Simulation summary

HSE run on monoclinic ZrO2, complex of Cl on the O site and Ga on the Zr site, charge +1, spin 1/2, on the O site with 3 Zr at a mean 2.09 Å, about C1 symmetry, nucleus: Zr with 7 O at 2.06 to 2.37 Å, 2.11 Å from the atom with the most spin (remark: this charge is never the stable one; the isotropic part lacks core polarization) finished: b(⁹¹Zr) (axial hf coupling, A∥ = a + 2b) = 0.51 MHz